DFT results

amorphous InGaZnO4 of low density (5.53 g/cm³), O atom (bonded to 2 In and 1 Zn at 1.94 to 2.11 Å), defect-free, quenched sample 7 by LAK on r²SCAN geometries (remark: such values missed their lab check; a learned potential made the glass; the sign means little, as η is near 1) → NQCC C_Q for ¹⁷O -3.14 MHz
amorphous oxide with a metal composition of In:Ga:Zn = 4:2:3, O atom (bonded to 2 In and 1 Zn at 1.95 to 2.12 Å), defect-free, melt-quenched sample 3 by HSE06 on r²SCAN geometries (remark: such values missed their lab check; a learned potential made the glass) → NQCC C_Q for ¹⁷O 6.34 MHz
amorphous oxide with a metal composition of In:Ga:Zn = 1:4:1, O atom (bonded to 3 Ga; 1.85 Å from the defect) at an O vacancy (charge +2; the missing O was bonded to 3 Ga; nearest metals Ga at 2.0 Å, Ga at 2.1 Å, Ga at 2.2 Å, Ga at 2.9 Å and Ga at 3.5 Å) by r2SCAN (remark: such values missed their lab check; a learned potential made the glass; includes a lasting rearrangement of the glass) → NQCC C_Q for ¹⁷O 5.59 MHz, quadrupolar asymmetry 0.40
a-GaZnO (Ga:Zn = 1:5), O atom (bonded to 1 Ga and 3 Zn at 1.89 to 2.08 Å), defect-free, melt-quenched sample 2 by HSE06 on r²SCAN geometries (remark: such values missed their lab check; a learned potential made the glass) → NQCC C_Q for ¹⁷O -2.30 MHz
amorphous oxide with a metal composition of In:Ga:Zn = 2:2:1, O atom (bonded to 3 In at 2.04 to 2.08 Å), defect-free, melt-quenched sample 3 by LAK on r²SCAN geometries (remark: such values missed their lab check; a learned potential made the glass) → NQCC C_Q for ¹⁷O 4.41 MHz
a-InZnO (In:Zn = 1:3), O atom (bonded to 2 In and 2 Zn; to 2 In and 3 Zn without the defect; 2.79 Å from the defect) at an O vacancy holding one H (charge -1; as H on metal; the missing O was bonded to 2 In and 2 Zn; nearest metals Zn at 1.8 Å, In at 2.0 Å, In at 2.3 Å, Zn at 2.4 Å and Zn at 3.3 Å) by HSE06 on r²SCAN geometries (remark: such values missed their lab check; a learned potential made the glass; it may ionize in a larger cell; metals trap two of the electrons, and in HSE06 such forms are almost never as stable as charge +1) → NQCC C_Q for ¹⁷O -2.19 MHz